Simulation summary

| formula | symmetry | case | theory | result |
|---|---|---|---|---|
| 4H-carborundum | - | Mg_Si-Si_C complex, 4H polytype, charge +3, spin 1/2, on the quasi-cubic site of C and the quasi-cubic site of Si, about Cs symmetry | r²SCAN on HSE06 geometries | net spin magnetization summed over all C sites 0.27 electrons; net spin magnetization summed over all Mg sites 0.13 electrons; net spin magnetization summed over all Si sites 0.60 electrons |
| carbon (C) | Fd3̄m, no. 227 | Se_C, charge +1, spin 1/2, about Cs symmetry | PBEsol on HSE06 geometries | net spin magnetization summed over all C sites 0.77 electrons; net spin magnetization summed over all Se sites 0.23 electrons |